When Nb1 O2(11-1) surface (#14) is calculated with r2SCAN, the surface energy is 1.23 J m⁻².
We ran r2SCAN+rVV10 on the (01-12) surface of Zr2N2Te (P-3m1) and found that its surface energy is 1.06 J m⁻².
We ran PBEsol on the (111) surface of Ni3ZnN (Pm-3m) (no spin) and found that its surface energy is 1.89 J m⁻².
We ran r2SCAN on Ga1 N3 Ra3(11-22) surface (#176) and found that its surface energy is 0.47 J m⁻².
When the (001) surface of LiGdHg10Se4S8 (P1) is calculated with r2SCAN+rVV10 (remark: perhaps lowered by a distortion), the surface energy is 0.39 J m⁻².
When the (201) surface of LaCu3Al2 (Cmmm) is calculated with r2SCAN, the surface energy is 1.37 J m⁻².
When the (20-1) surface of Ba3Pd2 (C2/m) is calculated with r2SCAN, the surface energy is 0.36 J m⁻².
We ran r2SCAN on Mo2 Ru1 Ti2(215) surface (#139) and found that its surface energy is 2.99 J m⁻².
When C1 N2 Ta6(10-11) surface (#162) is calculated with r2SCAN, the surface energy is 3.01 J m⁻².
We ran r2SCAN on As4 Cu1 Ga1 Si2(102) surface (#121) and found that its surface energy is 0.74 J m⁻².
When the (101) surface of LaGa6 (Cmcm) is calculated with r2SCAN, the surface energy is 0.78 J m⁻².
We ran r2SCAN on fcc Pd(111) surface and found that its surface energy is 1.55 J m⁻². Experiment gives Pd (fcc, Fm-3m) a mean surface energy of 2.1 J/m².
We ran r2SCAN on Be1 Pd40 Sc7 Sn8(101) surface (#139) and found that its surface energy is 1.40 J m⁻².
When the (20-21) surface of NiAs-type PtBi (P63/mmc) is calculated with r2SCAN+rVV10, the surface energy is 1.02 J m⁻².
When Ba2 Pt8 Rb1(001) surface (#8) is calculated with r2SCAN, the surface energy is 0.59 J m⁻².
We ran r2SCAN on Mg1 N2 Zr1(10-14) surface (#166) and found that its surface energy is 1.27 J m⁻².
When Nb7 O40 Re1 Rh1 Ta7(010) surface (#1) is calculated with r2SCAN, the surface energy is 0.78 J m⁻².
We ran r2SCAN+rVV10 on the (210) surface of BeTe (P42/mnm) and found that its surface energy is 0.48 J m⁻².
When Hg1 Pd1 Te18 Zn17(010) surface (#31) is calculated with r2SCAN, the surface energy is 0.21 J m⁻².
When Be1 Pt5 Ta1(113) surface (#123) is calculated with r2SCAN, the surface energy is 2.18 J m⁻².
We ran r2SCAN+rVV10 on Cl2 H6 Li3 O6 Sb1(10-11) surface (#186) and found that its surface energy is 0.35 J m⁻².
When Mn2 O14 P4 Si1(110) surface (#15) is calculated with r2SCAN+U, the surface energy is 0.75 J m⁻².
We ran r2SCAN+rVV10 on the (110) surface of Ta3Co3Sb4 (I-43d) (no spin) and found that its surface energy is 1.57 J m⁻².
When B3 Re1 Ti1(151) surface (#63) is calculated with PBEsol, the surface energy is 2.85 J m⁻².